First-principles data

[r2SCAN+U+V (U and V by linear response)] β-MnS (No. 216), element: Mn: band gap by r2SCAN+U+V = 3.71 eV